Simulation summary

## ZrSnS4 (P21), V substituting for Zr, 1 in 4
DFT (PBEsol) results
total spin magnetic moment of the cell: 1 μB
maximum spin magnetic moment on a single atom: 0.759 μB

## Ta₂Ru (#164), Nb_{Ta} center (next to 5 Ru and 3 Ta), site fraction 1/24
r2SCAN meta-GGA results
electronic density of states near the Fermi level (within about 0.4 eV): 0.436 states/eV per atom

## B₃P₂As (#156), (112̄0) surface, 6.5-Å-thick slab
WC results
remark: doubtful: it includes the strain energy of another functional's geometry
surface energy per unit area: 2.0 J m⁻²

## Ta₂Ni₃ (#129), (100) surface, 6.3-Å-thick slab
r2SCAN meta-GGA results
average nearest-neighbor distance ⟨d_NN⟩: 2.467 angstrom
extent of the slab's atomic coordinates along the surface normal: 4.579 angstrom
shortest interatomic distance: 2.441 angstrom

## La₃InO₃ (#12), neutral Cᵢ center, 28-atom supercell, elemental reference states
HSE06 hybrid DFT results
remark: doubtful: it includes the strain energy of another functional's geometry
E_f: 1.9 eV

## Sn₄SbP₂ (#166), In_{Sn} center (6-fold site), site fraction 1/16
TASK results
remark: doubtful
electronic density of states near the Fermi level (within about 0.4 eV): 0.303 states/eV per atom

## AgCu₂SbTe₄ (#121), neutral V_{Ag} center, simulation box of 40 atoms
MS0 results
electronic density of states near the Fermi level (within about 0.4 eV): 0.358 states/eV per atom

## Sc₂AgGa₂ (#127), (100) surface, 13.4-Å-thick slab
DFT (PBEsol) results
surface energy per unit area: 1.6 J m⁻²

## TiMo₃S₅Se₃ (#8)
r²SCAN+D3(BJ)-ATM results
electronic density of states near the Fermi level (within about 0.4 eV): 0.294 states/eV per atom

## RhAg₃Zn₄ (#123), (110) surface, 8.6-Å-thick slab
r²SCAN+D3(BJ)-ATM results
remark: doubtful: it includes the strain energy of another functional's geometry
surface energy per unit area: 1.4 J m⁻²

## Ni₂Nb₄S₈TeSe₃ (#1)
r²SCAN+D3(BJ) results
formation energy: -0.9 eV per atom

## Hg3InGa2Te3I3 (P31m)
r²SCAN+D3(BJ) results
conduction-band effective mass: 0.14 m_0

## Mg₂Cd₄Se₅Te (#1), As_{Se} center (site 5 of 5), site fraction 1/20
r²SCAN+D3(BJ)-ATM results
remark: doubtful: it includes the strain energy of another functional's geometry
energy of substitution: 2.5 eV

## In₂TeSe (#8), isolated sheet, thickness of 4 layers
rVV10 results
remark: doubtful
E_vac − E_VBM: 5.3 eV

## ScAgGa (#71), (100) surface, 4.5-Å-thick slab
HISS results
electronic density of states near the Fermi level (within about 0.2 eV): 0.548 states/eV per atom

## HfSn₄S₂Se₈ (#156)
CAM-B3LYP results
computed maximum bandgap in the neighbourhood of the Fermi energy: 3.609 eV
computed highest occupied to lowest unoccupied eigenvalue gap: 3.609 eV

## CaMgLaAg (#99), (110) surface, 5.3-Å-thick slab
r²SCAN+SOC results
computed bandgap: 0.0 eV

## TiPt2CuAl2 (P2/m), Fe substituting for Pt (12-fold site), 1 in 12
HSE06 hybrid DFT results
remark: doubtful
total spin magnetic moment of the cell: 3.874 μB

## TaNb₄Ga₃ (#140)
HSE06 hybrid DFT results
computed bandgap: 0.0 eV

## CaFeGaO₄ (#63), substitutional vanadium impurity at the Fe site, site fraction 1/6
PBEsol+U results
total spin magnetic moment of the cell: 3.008 μB
maximum spin magnetic moment on a single atom: 4.135 μB

## Sr₂PdGa₁₀ (#139)
DFT (PBEsol) results
remark: doubtful
electronic density of states near the Fermi level (within about 0.4 eV): 0.269 states/eV per atom

## MgHg₃Zn₂S₆ (#8)
HISS results
computed maximum bandgap in the neighbourhood of the Fermi energy: 2.187 eV
computed highest occupied to lowest unoccupied eigenvalue gap: 2.187 eV

## Ca₂SnS₄ (#55)
HSE06 hybrid DFT results
formation energy: -1.5 eV per atom

## La₂GeI₂ (#166), isolated sheet, thickness of 2 layers
r²SCAN+D3(BJ) results
computed bandgap: 0.6 eV

## Hg₂Zn₂SeTe₃ (#115), substitutional vanadium impurity at the Zn site, site fraction 1/8
HSE06 hybrid DFT results
computed maximum bandgap in the neighbourhood of the Fermi energy: 0.393 eV
computed highest occupied to lowest unoccupied eigenvalue gap: 0.393 eV
total spin magnetic moment of the cell: 3 μB
maximum spin magnetic moment on a single atom: 2.607 μB

## ZrRhAs (#62)
MS-B86bl results
remark: doubtful: it includes the strain energy of another functional's geometry
formation energy: -1.2 eV per atom

## Zr2Si (P31m), Sn substituting for Si (site 1 of 2), 1 in 9
r2SCAN meta-GGA results
electronic density of states near the Fermi level (within about 0.4 eV): 0.712 states/eV per atom

## Ir3Zn (I4/mmm), (100) surface, 7.6 Å film
DFT (PBEsol) results
electron work function: 5.3 eV

## ScSe (#63)
OFR2 results
electronic density of states near the Fermi level (within about 0.4 eV): 0.522 states/eV per atom

## MgY₈S₄ (#87)
DFT (PBEsol) results
electronic density of states near the Fermi level (within about 0.4 eV): 0.763 states/eV per atom
isotropic shear modulus μ (Hill approximation): 34.03 GPa
aggregate Young's modulus Y (VRH): 86.18 GPa
elastic tensor component C11: 96.98 GPa
elastic tensor component C12: 42.49 GPa
elastic tensor component C13: 38.97 GPa

## Hf₃Ta₄NbC₈ (#10)
HISS results
electronic density of states near the Fermi level (within about 0.4 eV): 0.213 states/eV per atom

## SrZnSn₂ (#11)
DFT (PBEsol) results
remark: without LO-TO splitting
maximum zone-center phonon frequency (no LO-TO splitting): 203 cm⁻¹